DFT results

the Fe-Pd compound FePd₅ [Cmmm, no. 65] was studied in PBEsol, where its plasma energy (carriers by spin, majority) equals 4.5 eV, its states at Fermi level (carriers by spin, majority) equals 0.27 per eV per atom, its electron phonon coupling lambda (carriers by spin, majority) equals 0.12, its transport electron phonon coupling (carriers by spin, majority) equals 0.12, its plasma energy (carriers by spin, minority) equals 3.0 eV and its states at Fermi level (carriers by spin, minority) equals 0.68 per eV per atom.
hexagonal tricobalt nitride was studied in r2SCAN, where its highest phonon frequency equals 608 cm-1, its mean phonon frequency equals 284 cm-1, its Debye temperature of the mean phonon frequency equals 545 K, its widest phonon gap equals 170 cm-1, its zero point energy equals 52.9 meV/atom and its isochoric specific heat at 298 K equals 0.437 J/(g K).
Within r2SCAN, In₂RhS₄ (indium rhodium sulfide) [Imma, no. 74] is found to have a highest phonon frequency of 353 cm-1, a mean phonon frequency of 200 cm-1, a Debye temperature of the mean phonon frequency of 384 K, a widest phonon gap of 27 cm-1, a zero point energy of 37.3 meV/atom and an isochoric specific heat at 298 K of 0.346 J/(g K).
Within r2SCAN, CaAl2Si2O8 [P-3c1] (at 300 K) is found to have a frequency below which heat is carried in 100 nm grains (50%) of 118 cm-1 and a frequency below which heat is carried in 100 nm grains (90%) of 305 cm-1.
Within r2SCAN, AgZn3InS5 [P1] (remark: signs depend on the cell's orientation) is found to have a second-harmonic coefficient (d11) of 13.9 pm/V, a second-harmonic coefficient (d13) of -5.70 pm/V, a second-harmonic coefficient (d12) of -4.68 pm/V, a second-harmonic coefficient (d32) of 1.71 pm/V, a second-harmonic coefficient (d31) of 1.67 pm/V and a second-harmonic coefficient (d33) of -0.57 pm/V.
Within HSE06, NaMnP (sodium manganese phosphide) [P4/nmm, no. 129] is found to have an electronic permittivity of 7.29, a refractive index of 2.70, a birefringence of 0.447, a reflectance below the gap of 0.211 and an electronic polarisability of 9.07 Å³ per formula unit.
Within r2SCAN, Y-124 [Cmmm, no. 65] is found to have a net moment of 0.0 μB/atom.
Within r2SCAN, SrNp₂F₁₂ (strontium neptunium fluoride) [I4/mcm, no. 140] is found to have a sizes of spin moments (with spin-orbit coupling, Np) of 1.65 μB.